Computed values

Formula	Case	Method	Remark	Result
the reaction Si(CH3)2(OC(CH3)(CHC(CH3)(O)))* → acac* + Si(CH3)2* on Pt(111)	acac: acetylacetonate	rev-vdW-DF2	not checked against measurements	ΔE_rxn (species adsorbed separately) 0.55 eV
reaction H2O* + Cl* → HCl* + OH* on Ni/Si-terminated NiSi(010) (axes b < a < c)	-	optB88-vdW//rev-vdW-DF2	not checked against measurements	ΔE_rxn (species adsorbed separately) 0.45 eV
monoclinic HfO2(-111) ALD starting surface with 2.3 terminal hydroxyls and 2.3 bridging hydroxyls (OH) per nm²	reaction O-H* + O-Sn(NMe2)3* → (O)2Sn(NMe2)2* + HNMe2 (later ligand exchange; following O-H* + Sn(NMe2)4 → O-Sn(NMe2)3* + HNMe2; the grafted Sn is bonded to two O of the surface), A = 1.31 nm² per surface cell	rev-vdW-DF2//r2SCAN+rVV10	not checked against measurements	best-site reaction energy, products separated 1.42 eV; ΔE(ads. products), pre-desorption reaction energy 0.62 eV
elementary step SiH2I2* → SiHI2* + H* on CoSi2(111) (Si termination) with CO pre-adsorbed at 3.6 per nm²	in-plane cell area 1.12 nm²	rev-vdW-DF2	not checked against measurements	ΔE_rxn (species adsorbed separately) -0.62 eV